Simulation summary

We ran r2SCAN-L on a (1 0 1) slab of gold gallium selenide AuGaSe<sub>2</sub> [I-42m] (15.4 Å thick film) and found that its ionization potential is 5.89 eV.
When the (1 1 0) GeTe<sub>2</sub> surface [I-42d] (12.4 Å thick film) is calculated with DFT-LDA, the ionization potential is 5.14 eV.